Simulation summary

| crystal | symmetry | method | bulk elastic modulus [GPa] |
|---|---|---|---|
| Ni<sub>5</sub>Pt<sub>4</sub> | I4/mmm | PET-OMat-S (machine-learned potential) | 213 |
| AgCoCu | C2/m | EAM (force field) | 128 |
| IrO<sub>4</sub>Ru | I4<sub>1</sub>md | MACE-MPA-0 (machine-learned potential) | 249 |
| CaPt2In | P63/mmc | PBEsol | 108 |
| Au<sub>3</sub>In<sub>4</sub>Sn<sub>2</sub> | I-4m2 | PBEsol | 73 |
| wurtzite GeSi | P6<sub>3</sub>mc | PBEsol | 82 |
| BGaIn<sub>4</sub>P<sub>6</sub> | Cm | PET-MAD-S 1.6+D3(BJ) (machine-learned potential) | 78 |
| AgAl<sub>2</sub>Co | Fm-3m | PBEsol | 148 |